First-principles data

[rSCAN] Mg₂YSbO₆ [No. 146]: mean electron effective mass = 0.46 m_e
[r2SCAN+D3(BJ)-ATM] C₈H₇BrO₂ [No. 2] (remark: doubtful): mean electron effective mass = 6.33 m_e
[HSE06+D3(BJ)] C10H6Cl6N2O2 [P-1]: mean electron effective mass = 1.26 m_e
[r²SCAN] AgTaO₃ [No. 12], under 1.5 GPa: mean electron effective mass = 0.52 m_e
[r²SCAN] BaGa2HfO6 [R-3]: mean electron effective mass = 0.43 m_e
[GGA-PBEsol] MgHg2S2Se [Cmc21]: mean electron effective mass = 0.07 m_e
[GGA-PBEsol] CaAgAuSiTe₃Se [No. 1]: mean electron effective mass = 0.51 m_e
[r²SCAN] CsAgCdTe₂ [No. 119]: mean electron effective mass = 0.19 m_e
[MVS] Ag₂ReCl₆ [No. 225] (remark: doubtful): mean electron effective mass = 1.15 m_e
[r2SCAN+D3(BJ)] C₇H₃ClN₂O₂ [No. 2], +2.25% (001) biaxial strain: mean electron effective mass = 8.24 m_e
[r²SCAN] In2Ga4AlP7 [R3m]: mean electron effective mass = 0.17 m_e
[r²SCAN] Zn6S2Te3Se [P1], at 1 GPa: mean electron effective mass = 0.14 m_e
[r²SCAN] Mg₂SnSiAs₄ [No. 82], +2% (100) biaxial strain: mean electron effective mass = 0.12 m_e
[r2SCAN+rVV10] W3Se2Te4 [P3m1], -1.6% uniaxial strain along [1-100]: mean electron effective mass = 0.43 m_e
[r2SCAN+D3(BJ)] C₆H₄Br₂S [No. 14], under 0.5 GPa (remark: doubtful): mean electron effective mass = 3.49 m_e
[DFT-LDA] C16H10CdN4O2 [P-1] (remark: doubtful): mean electron effective mass = 4.29 m_e
[r2SCAN+rVV10] Y2CrAlO6 [P4/mmm] (remark: not the ground state): mean electron effective mass = 0.49 m_e
[r²SCAN] NaSr2Ca2B3N6 [Fmmm]: mean electron effective mass = 0.40 m_e
[r²SCAN] Zn3SSeTe [Imm2], -3% uniaxial strain along [010]: mean electron effective mass = 0.14 m_e
[rev-vdW-DF2] Ge2SSe [Pmn21], +0.8% biaxial strain in the (010) plane (remark: doubtful): mean electron effective mass = 0.27 m_e
[r²SCAN] monoclinic Ba₂BiTaO₆, -1.5% (010) biaxial strain (remark: doubtful): mean electron effective mass = 0.50 m_e
[GGA-PBEsol] alpha-CaF₂, ε = +1% along [111], all other strain components zero: mean electron effective mass = 0.55 m_e
[vdW-DF3-opt1] Cs3NbO2S2 [Imm2]: mean electron effective mass = 0.60 m_e
[GGA-PBEsol] Ba2Bi2O5 [P21/c], -0.75% uniaxial strain along [010]: mean electron effective mass = 0.61 m_e
[GGA-PBEsol] Sn2SSeTe2 [P2]: mean electron effective mass = 0.10 m_e
[GGA-PBEsol] ZnSeO4 [I41/a], on the lattice of ZnMoO4: mean electron effective mass = 0.25 m_e
[HSE] Sr₂Cu₂MgO₂Se₂ [No. 139]: mean electron effective mass = 0.22 m_e
[DFT-LDA] 1T-Sc₂CCl₂: mean electron effective mass = 0.44 m_e
[r2SCAN+D3(BJ)-ATM] SnPt₂S₃Se₃ [No. 156], -0.8% (0001) biaxial strain: mean electron effective mass = 0.50 m_e
[r2SCAN+D3(BJ)] Ga4TeSe2S [P3m1]: mean electron effective mass = 0.17 m_e
[TASK] Pb₂SnS₂Te [No. 156]: mean electron effective mass = 0.18 m_e
[HSE] Na₂TlInCl₄ [No. 74]: mean electron effective mass = 0.55 m_e